Calculations on Ti$_2$PbBaO$_6$ (Amm2, #38) (at 10 GPa) with PBEsol yield a longest Ti–neighbour distance in the first coordination sphere of 2.000 Å and a volume change of -6.153 %.
Calculations on Ni$_7$Ca$_3$SiGe (R3m, #160) with HISS yield a theoretical electronic band gap of 0.00 eV.
With PBEsol, we obtain for WMoTa$_2$Si$_2$C$_6$ (Cm, #8) (-1.2% biaxial strain in the (001) plane) an electronic DOS in a window of about ±0.4 eV centered on the Fermi energy of 0.396 states/eV per atom, a ΔE vs. the undeformed cell of 3.767 meV per atom and a ⟨σ$_∥$⟩ (tension positive) of -4.181 GPa.
Calculations on Nb$_2$La$_2$PbO$_9$ (I4/mmm, #139) with HSE06 yield a theoretical smallest direct gap of 3.356 eV.